With HISS + transition-state theory with a kT/h prefactor, we obtain for a threefold-coordinated Si atom (O_3≡Si•) near the interface of SiO2 on polar 4H-SiC faces (4.6 Å into the amorphous SiO2 from interface 1, the Si face, (0001), of 4H-SiC against SiO2, total charge 0, reaction: Si-H + HF → Si-F + H2) (remark: one path at one site in one model; not checked against measurements) a common logarithm of the forward rate coefficient in s⁻¹, with zero-point correction, at 125 °C of -8.3, a common logarithm of the forward rate coefficient in s⁻¹, with zero-point correction, at 400 °C of 0.6, a log10(k_reverse [s⁻¹]) at 125 °C, incl. ZPE of -23.9 and a log10(k_reverse [s⁻¹]) at 400 °C, incl. ZPE of -8.7.
Calculations on a Si dangling bond (backed by three N) near the interface of Si3N4 on the polar faces of GaN (5.1 Å into the amorphous Si3N4 from interface 2, the N face, (000-1), of GaN against Si3N4, total charge +1, reaction: Si-H + H on an anion → bare Si + H2) with HSE06 + transition-state theory with a kT/h prefactor (remark: one path at one site in one model; the H2 is bound to the site; not checked against measurements) yield a common logarithm of the forward rate coefficient in s⁻¹, with zero-point correction, at 125 °C of -11.2 and a common logarithm of the forward rate coefficient in s⁻¹, with zero-point correction, at 400 °C of -1.1.
With HSE06 + transition-state theory with a kT/h prefactor, we obtain for an O vacancy near the interface of monoclinic HfO2(001) on amorphous SiO2 (6.0 Å into the amorphous SiO2 from interface 1, total charge 0, reaction: Si-Si + H2O → Si-OH + H-Si) (remark: one path at one site in one model; may include a change elsewhere in the stack; not checked against measurements) a common logarithm of the forward rate coefficient in s⁻¹, with zero-point correction, at 125 °C of -9.1, a common logarithm of the forward rate coefficient in s⁻¹, with zero-point correction, at 400 °C of 0.1, a log10(k_reverse [s⁻¹]) at 125 °C, incl. ZPE of -16.7 and a log10(k_reverse [s⁻¹]) at 400 °C, incl. ZPE of -4.3.
Calculations on regular O atom near the a-Al2O3/a-InGa3Zn2O8 interface (6.3 Å into the amorphous InGa3Zn2O8 from interface 1, total charge +1, reaction: O-H → H on another O, sought towards the channel's middle) with HISS + transition-state theory with a kT/h prefactor (remark: one path at one site in one model; not checked against measurements) yield a common logarithm of the forward rate coefficient in s⁻¹, with zero-point correction, at 125 °C of 4.1, a common logarithm of the forward rate coefficient in s⁻¹, with zero-point correction, at 400 °C of 7.9, a log10(k_reverse [s⁻¹]) at 125 °C, incl. ZPE of 5.4 and a log10(k_reverse [s⁻¹]) at 400 °C, incl. ZPE of 8.7.
Calculations on a Si-centred dangling bond with O₂Si back-bonds near the interface of SiO2 grown on Si(110) (1.4 Å into the amorphous SiO2 from interface 1, total charge 0, reaction: Si• + H2 → Si-H + H) with HSE06 + transition-state theory with a kT/h prefactor (remark: one path at one site in one model; the released atom ends up bonded, not free; this method missed its lab check) yield a common logarithm of the forward rate coefficient in s⁻¹, with zero-point correction, at 125 °C of 3.7, a common logarithm of the forward rate coefficient in s⁻¹, with zero-point correction, at 400 °C of 7.7, a log10(k_reverse [s⁻¹]) at 125 °C, incl. ZPE of 4.0 and a log10(k_reverse [s⁻¹]) at 400 °C, incl. ZPE of 7.9.
With HISS + transition-state theory with a kT/h prefactor, we obtain for N_2O≡Si dangling bond near the Si(001)/Si2N2O interface (3.4 Å into the amorphous Si2N2O from interface 2, total charge 0, reaction: Si-F + H2O → Si-OH + HF) (remark: one path at one site in one model; not checked against measurements) a common logarithm of the forward rate coefficient in s⁻¹, with zero-point correction, at 125 °C of -6.5 and a common logarithm of the forward rate coefficient in s⁻¹, with zero-point correction, at 400 °C of 1.7.
With HISS + transition-state theory with a kT/h prefactor, we obtain for an N vacancy near the interface of Si3N4 on the polar faces of Al0.25Ga0.75N (5.9 Å into the Al0.25Ga0.75N from interface 2, the N face, (000-1), of Al0.25Ga0.75N against Si3N4, total charge +2, reaction: H in the N vacancy → the vacancy + H on a nearby anion) (remark: one path at one site in one model; not checked against measurements) a common logarithm of the forward rate coefficient in s⁻¹, with zero-point correction, at 125 °C of -19.1, a common logarithm of the forward rate coefficient in s⁻¹, with zero-point correction, at 400 °C of -5.8, a log10(k_reverse [s⁻¹]) at 125 °C, incl. ZPE of -12.2 and a log10(k_reverse [s⁻¹]) at 400 °C, incl. ZPE of -1.7.
Calculations on V_O near the a-Al2O3/a-In3GaZn2O8 interface (6.6 Å into the amorphous In3GaZn2O8 from interface 2, total charge +1, reaction: H in the O vacancy → the vacancy + H on a nearby anion) with r2SCAN + transition-state theory with a kT/h prefactor (remark: one path at one site in one model; an end point may not be fully relaxed; not checked against measurements) yield a common logarithm of the forward rate coefficient in s⁻¹, with zero-point correction, at 125 °C of 5.2 and a common logarithm of the forward rate coefficient in s⁻¹, with zero-point correction, at 400 °C of 8.6.
With HISS + transition-state theory with a kT/h prefactor, we obtain for defect-free O site near the all-amorphous interface of SiO2 on InGaZnO4, atomistic model 2 (2.3 Å into the amorphous InGaZnO4 from interface 1, total charge +1, reaction: O-H → H on another O, sought towards the channel's middle) (remark: one path at one site in one model; not checked against measurements) a common logarithm of the forward rate coefficient in s⁻¹, with zero-point correction, at 125 °C of -3.6, a common logarithm of the forward rate coefficient in s⁻¹, with zero-point correction, at 400 °C of 3.4, a log10(k_reverse [s⁻¹]) at 125 °C, incl. ZPE of 5.5 and a log10(k_reverse [s⁻¹]) at 400 °C, incl. ZPE of 8.8.
With r2SCAN + transition-state theory with a kT/h prefactor, we obtain for a Si dangling bond (backed by two Si and one Ge, a model of the Pb1 centre) near the interface of SiO2 on Si0.75Ge0.25(001) pseudomorphic to Si (1.0 Å into the Si0.75Ge0.25 from interface 1, total charge 0, reaction: Si-H → bare Si + H in a nearby bond) (remark: one path at one site in one model; the same calculation in HSE06 missed its lab check) a common logarithm of the forward rate coefficient in s⁻¹, with zero-point correction, at 125 °C of -19.1, a common logarithm of the forward rate coefficient in s⁻¹, with zero-point correction, at 400 °C of -5.8, a log10(k_reverse [s⁻¹]) at 125 °C, incl. ZPE of 5.8 and a log10(k_reverse [s⁻¹]) at 400 °C, incl. ZPE of 9.0.
Calculations on an O vacancy near the interface of HfO2/SiO2 on Si(001) (0.7 Å into the amorphous SiO2 from interface 1, the upper (001) face of Si against SiO2, total charge 0, reaction: Si-Si + HF → Si-F + H-Si) with RPBE + transition-state theory with a kT/h prefactor (remark: one path at one site in one model; an end point may not be fully relaxed; the reactants have a lower arrangement; not checked against measurements) yield a common logarithm of the forward rate coefficient in s⁻¹, with zero-point correction, at 125 °C of 2.9 and a common logarithm of the forward rate coefficient in s⁻¹, with zero-point correction, at 400 °C of 7.2.
With HISS + transition-state theory with a kT/h prefactor, we obtain for an O vacancy near the interface of SiO2 on the polar faces of Al0.25Ga0.75N (1.0 Å into the amorphous SiO2 from interface 1, the metal face, (0001), of Al0.25Ga0.75N against SiO2, total charge +1, reaction: H in the O vacancy → the vacancy + H on a nearby anion) (remark: one path at one site in one model; not checked against measurements) a common logarithm of the forward rate coefficient in s⁻¹, with zero-point correction, at 125 °C of -13.0 and a common logarithm of the forward rate coefficient in s⁻¹, with zero-point correction, at 400 °C of -2.2.
Calculations on an O vacancy in the near-interface region of SiO2 on polar-face GaN (0.7 Å into the amorphous SiO2 from interface 1, the Ga face, (0001), of GaN against SiO2, total charge 0, reaction: the O vacancy + H2 → 2 H on its cations) with r2SCAN+rVV10 + transition-state theory with a kT/h prefactor (remark: one path at one site in one model; not checked against measurements) yield a common logarithm of the forward rate coefficient in s⁻¹, with zero-point correction, at 125 °C of 8.8, a common logarithm of the forward rate coefficient in s⁻¹, with zero-point correction, at 400 °C of 10.7, a log10(k_reverse [s⁻¹]) at 125 °C, incl. ZPE of -7.5 and a log10(k_reverse [s⁻¹]) at 400 °C, incl. ZPE of 1.1.
Calculations on an ordinary bond between two As atoms in the near-interface region of Al2O3 on (001)-oriented, As-terminated In0.5Ga0.5As (1.2 Å into the In0.5Ga0.5As from interface 1, the upper As-terminated (001) face of In0.5Ga0.5As against Al2O3, total charge 0, reaction: among the atoms of As-As + H2O, a step that breaks As-Al and O-H and forms As-H) with r2SCAN+rVV10 + transition-state theory with a kT/h prefactor (remark: one path at one site in one model; a more direct path may be much lower; not checked against measurements) yield a common logarithm of the forward rate coefficient in s⁻¹, with zero-point correction, at 125 °C of 9.6, a common logarithm of the forward rate coefficient in s⁻¹, with zero-point correction, at 400 °C of 11.2, a log10(k_reverse [s⁻¹]) at 125 °C, incl. ZPE of 1.2 and a log10(k_reverse [s⁻¹]) at 400 °C, incl. ZPE of 6.2.
Calculations on N_2O≡Si dangling bond near the Si(001)/Si4O5N2 interface (4.1 Å into the amorphous Si4O5N2 from interface 1, total charge 0, reaction: Si-H + HF → Si-F + H2) with r2SCAN + transition-state theory with a kT/h prefactor (remark: one path at one site in one model; an end point may not be fully relaxed; more than one step, with one saddle converged; not checked against measurements) yield a common logarithm of the forward rate coefficient in s⁻¹, with zero-point correction, at 125 °C of 1.2 and a common logarithm of the forward rate coefficient in s⁻¹, with zero-point correction, at 400 °C of 6.2.
With HSE06 + transition-state theory with a kT/h prefactor, we obtain for a vacant O site near the interface of SiO2 on the (001) surface of Si0.5Ge0.5 strained to Si (0.9 Å into the Si0.5Ge0.5 from interface 1, total charge 0, reaction: Si-Si + H2 → Si-H + H-Si) (remark: one path at one site in one model; the reactants have a lower arrangement; not checked against measurements) a common logarithm of the forward rate coefficient in s⁻¹, with zero-point correction, at 125 °C of -5.2 and a common logarithm of the forward rate coefficient in s⁻¹, with zero-point correction, at 400 °C of 2.4.